First-principles data

crystal & symmetry & theory & mean distance from Hg to its 5 nearest neighbours [Å] \\
\hline
Mg2LaZnHg & Cmcm & PBEsol & 2.794 \\